RPBE on r2SCAN geometries gives one impact of a neutral 25 eV He atom on fluorinated monoclinic HfO2(-111) with 18.3 × 10¹⁴ F atoms/cm² (incident along the normal, on a line that passes 1.14 Å from F 1.0 Å above the top and 1.30 Å from Hf 0.5 Å below the top, slab at 0 K, at the moment of the greatest force on the projectile) (remark: not checked against measurements; one trajectory, not a mean) a P.E. w.r.t. the resting slab and a non-interacting projectile of 17.14 eV. RPBE on r2SCAN geometries gives one impact of a neutral 25 eV Ar atom on H-passivated Si(111) (one H per top Si) after 7.8 per nm² of H-to-F exchange (incident along the normal, on a line that passes 1.72 Å from F 1.6 Å above the top and 1.72 Å from Si at the top, slab at 0 K, at the moment of the greatest force on the projectile) (remark: not checked against measurements; one trajectory, not a mean) a P.E. w.r.t. the resting slab and a non-interacting projectile of 14.43 eV.